First-principles data

According to HLE16, the (100) facet of AsCaMgSbSr (space group Cmc2_1, #36) (film thickness 6.7 Å) has a VBM depth below vacuum of 4.11 eV.

At the r²SCAN level, the (10-10) surface of CoPtF6 (space group R-3) (5.8 Å film) shows a VBM depth below vacuum of 8.11 eV.

At the HISS+SOC level, the (100) facet of Cd2HgSSe2 (space group Cmc2_1, #36) (film thickness 12.8 Å) shows a VBM depth below vacuum of 6.40 eV.

According to LDA, the (010) surface of Ga2NP (space group Cm) (8.8 Å film) has a VBM depth below vacuum of 5.15 eV.

At the HSE06 level, the (111) facet of H6Mg2Ru (space group Fm-3m, #225) (film thickness 3.8 Å) shows a VBM depth below vacuum of 6.19 eV.

According to TASK, a two-dimensional structure of S4SnTe (space group Pmn2_1, #31) (2L) has a VBM depth below vacuum of 6.11 eV.

According to GGA-PBEsol, the (100) facet of C2GeSi3 (space group Pmn2_1, #31) (film thickness 7.8 Å) has a VBM depth below vacuum of 4.96 eV.

According to rVV10, a two-dimensional structure of B2O9S2 (space group C2, #5) (2L) has a VBM depth below vacuum of 9.52 eV.

According to HSEsol, the (010) facet of Al3GaInSb5 (space group Imm2, #44) (film thickness 8.8 Å) has a VBM depth below vacuum of 5.11 eV.

At the LDA level, the (001) facet of AsCa2H (space group P4/nmm, #129) (film thickness 8.1 Å) shows a VBM depth below vacuum of 3.18 eV.

According to r2SCAN+D3(BJ)-ATM, the (11-20) facet of AlGeO3 (space group P-31m, #162) (film thickness 4.8 Å) has a VBM depth below vacuum of 7.65 eV.

According to PBEsol+D3(BJ), the (010) facet of S2SnSr (space group P2_1/m, #11) (film thickness 10.4 Å) has a VBM depth below vacuum of 3.55 eV.

At the TPSS level, a sheet of Ge2Bi2S5 (space group P-3m1) (1 layer) shows a VBM depth below vacuum of 5.83 eV.

At the MS1 level, the (10-11) facet of F6Mg2Pb (space group P-31m, #162) (film thickness 10.3 Å) shows a VBM depth below vacuum of 7.57 eV.

According to r2SCAN+D3(BJ), a two-dimensional structure of CaI2 (space group R-3m, #166) (4L) has a VBM depth below vacuum of 6.86 eV.

According to r²SCAN, the (110) facet of Hg2STe (space group I-42d, #122) (film thickness 6.6 Å) has a VBM depth below vacuum of 5.39 eV.

At the LDA level, the (11-20) surface of AgInSe2 (space group P3m1) (8.6 Å film) shows a VBM depth below vacuum of 5.71 eV.

At the PBEsol+D3(BJ) level, the (10-10) surface of GaAl2As3 (space group P63mc) (10.4 Å film) shows a VBM depth below vacuum of 5.12 eV.

According to HSE06, the (11-20) facet of Ge4S2SeTe (space group R3m, #160) (film thickness 7.8 Å) has a VBM depth below vacuum of 5.28 eV.

At the r²SCAN level, the (11-20) facet of As2BGa (space group P3m1, #156) (film thickness 3.7 Å) shows a VBM depth below vacuum of 5.60 eV.

According to HSE06, the (010) facet of Fr2I5Tl3 (space group C2/m, #12) (film thickness 7.6 Å) has a VBM depth below vacuum of 5.19 eV.

At the PBEsol+D3 level, the (010) facet of BiLaO2Se (space group P2_1/m, #11) (film thickness 6.1 Å) shows a VBM depth below vacuum of 4.19 eV.

According to HSE06, a neutral V_Cl center (2-fold site) in a sheet of AgAuCl4 (36-atom simulation cell) (remark: doubtful) has a VBM depth below vacuum of 7.70 eV.

According to r²SCAN, the (11-20) facet of MgPb2S2Se (space group P3m1, #156) (film thickness 8.1 Å) has a VBM depth below vacuum of 5.15 eV.

At the r²SCAN level, the (100) facet of AgAsO4Zn (space group I-4, #82) (film thickness 7.5 Å) shows a VBM depth below vacuum of 6.83 eV.

At the r²SCAN level, the (110) surface of CaPtAs (space group Pmc21) (7.8 Å film) shows a VBM depth below vacuum of 3.55 eV.

At the GGA-PBEsol level, the (100) facet of FGaMoO4 (space group P4/nmm, #129) (film thickness 10.2 Å) shows a VBM depth below vacuum of 7.94 eV.

At the r2SCAN+D3(BJ)-ATM level, the (010) facet of InLa2O6Sc (space group P2_1/c, #14) (film thickness 11.3 Å) shows a VBM depth below vacuum of 5.74 eV.

According to LDA, the (010) facet of CLaO (space group C2/m, #12) (film thickness 4.0 Å) has a VBM depth below vacuum of 5.19 eV.

According to r2SCAN+rVV10, the (001) facet of Bi2CaO4 (space group C2/m, #12) (film thickness 6.1 Å) has a VBM depth below vacuum of 5.74 eV.

According to HSE06, the (010) facet of Al2NP (space group Cm, #8) (film thickness 3.5 Å) has a VBM depth below vacuum of 6.51 eV.

At the LDA level, the (100) surface of SrS3 (space group Aea2) (13.5 Å film) shows a VBM depth below vacuum of 4.62 eV.